With r2SCAN meta-GGA, we obtain for CMgN2Zr2 (R3m) a mass density of 5.29 g/cm^3, a decomposition energy (negative if stable) of 107 meV per atom and a crystal binding energy relative to isolated atoms of 6.35 eV atom⁻¹.

With r2SCAN+rVV10, we obtain for Hf2O7W (P-1) (without spin polarization) a mass density of 9.09 g/cm^3 and a crystal binding energy relative to isolated atoms of 7.37 eV atom⁻¹.